DFT results

hybrid DFT (HSE06) gives the complex formed by substitutional fluorine on the oxygen site and an oxygen vacancy in zircon-type ZrSiO4 (remark: the host may rearrange around F_O(-1)) a binding energy (positive if they attract) (Fermi level at the host's own trapped electron's level) of 0.10 eV. r2SCAN with HSE06 band edges predicts that an arsenic-on-zinc antisite defect in chalcopyrite zinc silicon arsenide has a zero phonon line (hole capture at charge 0) of 1.12 eV, a relaxation energy (hole capture at charge 0) of 0.53 eV, a mean phonon energy (hole capture at charge 0) of 18 meV, a lower bound on the Huang Rhys factor (hole capture at charge 0) of 29.9, a classical barrier to nonradiative capture (hole capture at charge 0) of 0.16 eV and an emission peak if radiative (hole capture at charge 0) of 0.58 eV.